Calculated properties

At the r2SCAN+rVV10 level, Se_{Fe}[0] in FeSeO₃F (P2₁/c) (48-site supercell) (remark: not the ground state) shows a computed maximum gap around the Fermi energy of 1.541 eV and a computed E_gap (HOMO-LUMO) of 0.000 eV.